Ho₇Rh₃ (P6₃mc) was studied in r2SCAN, where its lightness (L*) equals 76, its a* (CIELAB colour) equals 2, its colour coordinate b* equals -1 and its CIELAB chroma equals 3. Within r2SCAN, Ba3Ag3In (Cmcm) is found to have a lightness (L*) of 83, an a* (CIELAB colour) of -3, a colour coordinate b* of 9 and a CIELAB chroma of 10. InNZr₂ (R3̄m) was studied in r2SCAN, where its lightness (L*) equals 80, its a* (CIELAB colour) equals 1, its colour coordinate b* equals 2 and its CIELAB chroma equals 2. La₂Pd₂Rh (Amm2) was studied in r2SCAN, where its lightness (L*) equals 74, its a* (CIELAB colour) equals 1, its colour coordinate b* equals -2 and its CIELAB chroma equals 2.